hybrid DFT (HSE06) run on MgOsO4(010) surface [#65], 9.7 Å film (remark: doubtful: it includes the strain energy of another functional's geometry) finished: surface energy = 0.8 J/m2
DD-RSH-CAM run on Mg2CdZn5O8 [P3m1], neutral Zn vacancy (site 2 of 5), 64-atom cell (remark: doubtful) finished: calculated widest gap near the Fermi level = 1.554 eV